Simulation summary

1. reduced-density amorphous InGaZnO4 (ρ = 5.24 g cm⁻³), O atom (of those within 4 Å) whose 1s level changes most at an O vacancy holding one H (charge +1): HSE06 ΔSCF on r2SCAN geometries (remark: not checked against measurements; a learned potential made the glass; without the cell's charged background, about 0.2 eV higher per unit of positive charge; some sites aren't minima in HSE06; some sites include a lasting rearrangement of the glass) mean O 1s core-level binding-energy shift over 24 sites (relative to the O mean in the defect-free film) 0.23 eV, lowest O 1s core-level shift among 24 sites, relative to the mean O 1s binding energy of the defect-free film -0.92 eV, highest O 1s core-level shift among 24 sites, relative to the mean O 1s binding energy of the defect-free film 1.09 eV, site-averaged oxygen 1s core-electron binding energy shift (ΔCEBE) for the 5 sites bonded to 1 gallium and 2 zinc atoms, relative to the oxygen mean in the defect-free film 0.27 eV, average O 1s binding energy shift of the 6 O atoms coordinated by 1 In, 1 Ga and 1 Zn, with respect to the O average in the defect-free film 0.24 eV